Na3(SeO3)F (R3m) / r²SCAN / static dielectric constant ε0: 5.4
caesium zinc phosphate (Pnma, No. 62) / r2SCAN+rVV10 / magnetic moment per atom: 0.00 μB/atom
HfGe (Cmcm) / r²SCAN / mean atomic volume: 18.1 Å^3/atom
double perovskite Sr2LuSbO6 (P2_1/c, No. 14) / HSE06 / formation energy per atom: -2.75 eV per atom
titanium indium nitride Ti2InN (P6_3/mmc, No. 194) / anisotropic Eliashberg theory in r2SCAN / Tc (anisotropic Eliashberg, r2SCAN): 1.9 K [experiment: superconducting temperature = 7.3 K (Cr2AlC type, polycrystal, resistivity)]
PdGeSe (Pca21) / HSE06 / calculated smallest direct gap: 0.61 eV
Bi2SnTe2 (I4/mmm) / r²SCAN / fraction of incident solar radiation absorbed by a flat surface: 19 % / plasmonic quality factor −ε1/ε2 at 350 nm: 2.67 / 350 nm reflectivity: 81 % / light transmittance τv of a layer of thickness 10 nm under daylight illumination: 20 % / variation of reflectance R with polarisation at 350 nm: 4 points / Ep,mid/Ep,max of the three principal plasma energies: 0.98
cesium ruthenium iridium arsenide CsRuIrAs2 (I-4m2, No. 119) / PBEsol / bulk resistivity at room temperature: 25.3 micro-ohm cm
Y2Ti2Si2H (I4/mmm, No. 139) / r2SCAN+rVV10 / highest magnetic moment on any atom: 0.25 μB / saturation magnetisation μ_0M_s: 0.19 T / absolute spin polarisation at the Fermi level: 21 % / energy change from FM to the most stable non-FM ordering: 11 meV per magnetic atom
antimony (Im-3m, No. 229) / r2SCAN+rVV10 / calculated density: 7.63 g/cm3 / cohesion energy: 2.48 eV per atom / DOS(EF): 0.589 per eV per atom [experiment: Sb (R-3m): cohesive energy = 62 kcal/mol (0 K); Sb (grey, R-3m): density = 6.69 g/cm³]
thortveitite-type Sc2Ge2O7 (C2/m) / r²SCAN / frequency shift per unit pressure of the highest Gamma-point phonon: 5.44 cm⁻¹ per GPa / mode Grüneisen parameter of the highest-frequency zone-center phonon: 0.80 / ∂ω/∂P (highest-energy Raman-active phonon): 5.63 cm⁻¹ per GPa / lowest Grüneisen coefficient of Brillouin-zone-centre vibrations with frequencies exceeding 50 cm⁻¹: -1.74 / B (hydrostatic compression): 152 GPa / maximum zone-center phonon frequency without the nonanalytic correction: 1032 cm⁻¹
sodium gallium sulfide Na3Ga3S4 (C2/m, No. 12) / r²SCAN / electronic dielectric constant: 5.65 / frequency of the lowest Γ-point optical mode: -59 cm⁻¹ / frequency of the highest optical mode at the Γ point (LO–TO splitting included): 392 cm⁻¹
lead(II) fluoride (P-62m, No. 189) / r²SCAN / calculated density: 8.75 g/cm3 / energy relative to competing phases: 19 meV atom⁻¹ / cohesion energy: 4.06 eV per atom [experiment: PbF2 (phase not stated): density = 8.44 g/cm³ (298 K), cohesive energy = 244.2 kcal/mol, or 3.53 eV per atom]
indium oxybromide (Pmmn, No. 59) / the Bethe-Salpeter equation (on r2SCAN's bands) / lowest singlet exciton binding energy from the Bethe–Salpeter equation: 0.318 eV / energy of the first bright exciton relative to the lowest singlet exciton: 36 meV / offset above S1 of the lowest singlet exciton that is not optically dark: 0.000 meV
MgNiO2 (Fd-3m) / r2SCAN+U / magnetic moment per atom: 0.50 μB/atom
alpha-cadmium sulphate / DD-r2SCANH with spin-orbit coupling / excess of the smallest direct bandgap over the fundamental bandgap at the DD-r2SCANH level: 0.37 eV